{"compound": "TiSSe", "system": "free-standing 2D crystal, lattice parameters set to HfSSe values", "method": "HSE06", "computed direct gap Eg,dir [eV]": 0.929}
{"compound": "chromium niobium telluride CrNbTe4", "system": "free-standing 2D crystal", "method": "PBEsol", "magnetization M [μB/atom]": 0.40}
{"compound": "iron monosulfide", "system": "free-standing 2D crystal", "method": "r2SCAN", "electron work function [eV]": 4.95}
{"compound": "calcium tin zinc oxide CaSn2ZnO4", "space_group": "I4mm, #107", "system": "ε_biax = +2% in the (001) plane", "method": "PBE+D3(BJ)", "remark": "doubtful", "energy relative to the unstrained structure [meV/atom]": 4.914}